HSE06 run on skutterudite Ge3Ir2Se3 finished: calculated band gap = 1.4 eV
HSE06 run on ZnSiF6 (R-3, No. 148) finished: calculated band gap = 8.6 eV
HSE06 run on Pr2Ti2O7 (P21) (remark: 4f levels left out) finished: calculated band gap = 4.5 eV
G0W0 with spin-orbit coupling run on Al4Sb3As (I-42m) finished: calculated band gap = 1.7 eV
HSE06 run on Ra3Mo2O9 (R-3c) finished: calculated band gap = 4.2 eV
HSE06 run on La2ThS5 (Pnma, No. 62) finished: calculated band gap = 2.3 eV
DD-RSH-CAM with spin-orbit coupling run on Lu2ZrO5 (Cmcm) finished: calculated band gap = 7.3 eV
HSE06 run on KH (Fm-3m, No. 225) finished: calculated band gap = 4.5 eV
HSE06 run on PrNHCl (P6_3mc, No. 186) (remark: 4f levels left out) finished: calculated band gap = 4.8 eV
HSE06 run on Cu2MgSiTeSe3 (Cm, No. 8) finished: calculated band gap = 1.8 eV
HSE06 run on SrBi2Ta2O9 (I4/mmm) finished: calculated band gap = 3.5 eV; vs experimental value: SrBi2Ta2O9 (Cmc21): band gap = 3.94 eV (photoconductivity)
HSE06 run on β-Mg3As2 (P-3m1, No. 164) finished: calculated band gap = 1.5 eV; vs experimental value: Mg3As2 (cubic, Ia-3): band gap = 2.6 eV